First-principles data

## adsorbate-free Si(001)-(2x1), band of the As-H stretch of AsH2 bonded to Ge (the lower in wavenumber of 2 such; one mode per cell) at the reacting site after the step AsH3(g) → AsH2* + H* (at neighbouring atoms of two dimers in one row (bare Ge and bare Ge)), in-plane cell area of 2.4 nm²
DFT (PBEsol) results
remark: the product may have lower forms
harmonic frequency ω: 2028 cm⁻¹